B hopping along Si²⁺-O-Si⁴⁺ at a Si(001)/SiO2 interface, model B (across 21: Si-O-Si 150°)
functional: HSE06 (CP2K, on relaxed structures, auxiliary basis: admm-tzp, mesh: 1, relaxer: hse06, test path: True)
diffusion barrier: 0.53 eV

S hop at Si(110)/SiO2 (interface model A, path Si¹⁺-O-Si⁴⁺, across #28, Si-O-Si = 150°)
functional: PET-MAD (a learned potential)
diffusion barrier: 1.71 eV

Si diffusion step along the Si(I)-O-Si(III) bridge at the Si(110)-SiO2 boundary strained by +3.2% (structure C, across 29, 144° Si-O-Si angle)
functional: HSE06 (VASP, on relaxed structures, arrangements: 3, force limit: 0.02, test path: True)
diffusion barrier: 2.23 eV

O hopping along O-Si⁴⁺-O in amorphous SiO2, model C (around 55: Si-O-Si 131° and 142°) at -2.2% strain
functional: r2SCAN (VASP, on a learned potential's structure)
diffusion barrier: 1.83 eV

Sb migration along Si²⁺-O-Si⁴⁺ at the Si(111)/SiO2 interface under +0.4% strain (model A, across site 5, Si-O-Si angle 130°)
functional: DFT-HSE06
diffusion barrier: 0.61 eV